First-principles data

Calculations on monoclinic barium indium iridium oxide Ba4InIr3O12 (C2/m) with DFT-HSE06 yield a largest magnitude of the magnetisation integrated over one Ir-centred atomic sphere of 0.65 μ_B and a largest magnitude of the magnetisation integrated over one O-centred atomic sphere of 0.12 μ_B.

With DFT-HSE06, we obtain for rhombohedral potassium barium nickel fluoride KBa2Ni2F9 (R3m) a largest magnitude of the magnetisation integrated over one Ni-centred atomic sphere of 1.74 μ_B.